DFT results

Compound; Symmetry; Case; Method; Result
Pt5SSe8Te; P3m1; -1% biaxial strain in the (0001) plane; rev-vdW-DF2; "energy relative to the unstrained cell 1.944 meV/atom; mean in-plane stress, positive in tension -1.626 GPa"
InSb2Zn2; P-3m1; -; r2SCAN+SOC; formation energy 0.0 eV per atom
HfKS2; R-3m; -; PET-OMAD-S (machine-learned potential); "elastic constant C44 42.48 GPa; Poisson's ratio (Hill average) 0.256; longitudinal speed of sound in a polycrystal 4.525 km/s; transverse speed of sound in a polycrystal 2.592 km/s; elastic Debye temperature 309.8 K"
IrSiV; P-62m; -; PBEsol; calculated band gap 0.0 eV